First-principles data

r2SCAN gives Co2NdB2 (space group P21/c, #14) a mean Bader charge on neodymium atoms of 1.59 e, a mean Bader charge on cobalt atoms of -0.24 e and a mean Bader charge on boron atoms of -0.55 e.

r2SCAN+rVV10 predicts that Hg2TlBr5 (space group Cmcm, #63) has a mean Bader charge on thallium atoms of 0.73 e, a mean Bader charge on mercury atoms of 0.73 e and a mean Bader charge on bromine atoms of -0.44 e.

r2SCAN gives InZnNiSc (space group F-43m, #216) a mean Bader charge on scandium atoms of 1.45 e, a mean Bader charge on nickel atoms of -0.90 e, a mean Bader charge on zinc atoms of -0.40 e and a mean Bader charge on indium atoms of -0.15 e.

r2SCAN gives AlZn7 (space group I4/mmm, #139) a mean Bader charge on zinc atoms of -0.11 e and a mean Bader charge on aluminum atoms of 0.75 e.

r2SCAN predicts that AlYSrS4 (space group P21/m, #11) has a mean Bader charge on strontium atoms of 1.59 e, a mean Bader charge on yttrium atoms of 2.06 e, a mean Bader charge on aluminum atoms of 2.36 e and a mean Bader charge on sulfur atoms of -1.50 e.

r2SCAN gives PdSr2Si (space group Amm2, #38) a mean Bader charge on strontium atoms of 1.31 e, a mean Bader charge on palladium atoms of -1.53 e and a mean Bader charge on silicon atoms of -1.09 e.

r2SCAN gives Zr4Co2Ga5 (space group P2/m) a mean Bader charge on zirconium atoms of 1.37 e, a mean Bader charge on cobalt atoms of -1.17 e and a mean Bader charge on gallium atoms of -0.63 e.

r2SCAN gives TiBiAcO6 (space group P-31c, #163) a mean Bader charge on bismuth atoms of 2.61 e, a mean Bader charge on actinium atoms of 2.42 e, a mean Bader charge on titanium atoms of 2.35 e and a mean Bader charge on oxygen atoms of -1.23 e.